{"formula": "monoclinic ZrO2", "sg": "P21/c", "case": "C on O's site next to Ti on Zr's site, charge +1, spin 1/2, on the O site with 3 Zr at a mean 2.09 Å, about C1 symmetry, nucleus: Zr with 7 O at 2.03 to 2.38 Å, 3.16 Å from the atom with the most spin", "xc": "r²SCAN on HSE06 geometries", "remark": "hardly checked against measurements for such a metal; this charge is never the stable one; the isotropic part is numerically unsure by about 3 MHz; the isotropic part lacks core polarization; in a test radical the isotropic part was over 25% off the all-electron value", "isotropic component of the ⁹¹Zr hyperfine tensor [MHz]": -9.38}
{"formula": "ordered Hf0.5Zr0.5O2", "sg": "#7", "case": "Sr replacing Hf (Sr_Hf), polar orthorhombic phase, Hf and Zr in alternate (001) planes, charge -1, spin 1/2, about C1 symmetry, nucleus: Zr with 7 O at 2.03 to 2.29 Å, 4.01 Å from the atom with the most spin", "xc": "DD-PBE0 on HSE06 geometries", "remark": "this charge is never the stable one; the isotropic part is numerically unsure by about 3 MHz; the isotropic part lacks core polarization", "isotropic component of the ⁹¹Zr hyperfine tensor [MHz]": -15.8}